DFT results

At the r2SCAN+rVV10 level, a free-standing (111) film of 2 cation layers cut from polar orthorhombic (Pca21) Hf0.5Zr0.5O2 (polar axis c, Hf and Zr in alternate planes, with 4 × (O replaced by 2 F) on each face per 45 Å² cell) (remark: not checked against measurements; includes the effect of the field from its faces' net charge; it may have no barrier to the lower form; only metastable) shows an excess stress per face along the cell's 7.14 Å edge (positive if tensile) of -2.26 N/m, an excess stress per face perpendicular to the cell's 7.14 Å edge (positive if tensile) of -1.03 N/m and a magnitude of the shear excess stress per face along the cell's 7.14 Å edge of 0.32 N/m.